formula, symmetry, case, method, remark, mean radial shift ⟨Δr⟩ of the defect's first neighbours (negative if inward) [Å], largest host-atom relaxation distance [Å]
NbMoCo4, R-3m, "neutral V_Mo defect, 36-atom simulation cell", PBEsol, -, -0.029, 0.342
Y2Ni4CuP3, P-4m2, "neutral Y vacancy, 40-atom cell", r2SCAN, -, -0.020, 0.102
CsScS2, R3m, "neutral V_S defect (site 2 of 2), 28-atom simulation cell", r2SCAN, -, 0.197, 0.198
Nb3V2C2N3, P3m1, "neutral V vacancy (next to 3 C and 3 N), 40-atom cell", r2SCAN, -, 0.144, 0.170
Pd2Sn, P-62m, "neutral Pd vacancy (12-fold site), 27-atom cell", r2SCAN, -, -0.043, 0.107
CdSiAs2 (cadmium silicon diarsenide), P-4m2, "neutral Cd_As defect, 32-atom simulation cell", r2SCAN, -, 0.007, 0.491
FeNbF6, Fm-3m, "neutral Fe_Nb defect, 32-atom simulation cell", r2SCAN, -, 0.048, 0.048
La2Cu3ZnAl4, P-4m2, "neutral Cu_Al defect (site 1 of 3), 30-atom simulation cell", r2SCAN, -, -0.003, 0.125
V12Al3Sn, Pmmm, "neutral Al vacancy (site 1 of 2), 32-atom cell", r2SCAN, -, -0.050, 0.118
LaYMn4Si4, P4/mmm, "neutral Mn_Si defect (5-fold site), 30-atom simulation cell", r2SCAN, doubtful, 0.031, 0.050
Sn7Ge4Si, P3m1, "neutral Si_Ge defect (site 1 of 4), 36-atom simulation cell", r2SCAN, -, -0.049, 0.051
Pb7Se4Te3, Immm, "neutral V_Te defect (site 1 of 2), 28-atom simulation cell", r2SCAN, -, -0.166, 0.420